First-principles data

amorphous Si3N4 slab terminated by NH2 (4.3 nm⁻²) and NH (4.3 nm⁻²), surface N atom (bonded to H and 2 Si, and to Hf of the adsorbate; donating an H bond to N; 0.9 Å below the adsorbate-free surface's top heavy atom) beside reacted HfBr4 (split into Br3Hf (on N) and Br (on Si)), 0.86 nm⁻² coverage | PBEsol ΔSCF on r2SCAN+rVV10 geometries (remark: its lab check passed, but had no case like this; one small patch, and a learned potential made the glass; the surface is metastable, as it has a lower form; other products may be lower) | nitrogen 1s ionisation energy referred to the adsorbate-free surface's vacuum level after calibration against a single measured line 402.15 eV | E_B(N 1s) − E_B(substrate N 1s) 0.98 eV